Simulation summary

formula, space group, case, functional, remark, result
TiPt4Al3, P4/mmm, -, BLYP, -, electronic density of states near the Fermi level (within about 0.2 eV) 0.477 states/eV per atom
URh2Ge2, P4/nmm, -, DFT (LDA), not the ground state, electronic density of states near the Fermi level (within about 0.2 eV) 2.080 states/eV per atom; spin polarisation near the Fermi level 63.28 %; largest local magnetic moment (spin contribution) 1.536 μ_B
PdTe, P63mc, -, HSEsol, doubtful: it relaxed to a cell whose proportions differ from the given one's by over 8%, electronic density of states near the Fermi level (within about 0.2 eV) 0.595 states/eV per atom; Fermi velocity averaged over the Fermi surface 6.815 10⁵ m/s; energy relative to the P63/mmc phase 282.8 meV per atom
ZrCu2Pb, P6_3/mmc, lattice parameters set to ZrCu2Sn values, DFT-HSE06, -, electronic density of states near the Fermi level (within about 0.2 eV) 0.127 states/eV per atom
Cu3Al2Sn, Amm2, -, DFT-r2SCAN, -, electronic density of states near the Fermi level (within about 0.2 eV) 0.338 states/eV per atom
Nb3SnC, Cmcm, -, EV93, -, electronic density of states near the Fermi level (within about 0.2 eV) 0.625 states/eV per atom
Sr2Mo2CP2, C2/m, +2% biaxial strain parallel to (100), DFT (LDA), -, electronic density of states near the Fermi level (within about 0.2 eV) 0.728 states/eV per atom
HfPo, Fm-3m, -, WC, -, electronic density of states near the Fermi level (within about 0.2 eV) 1.117 states/eV per atom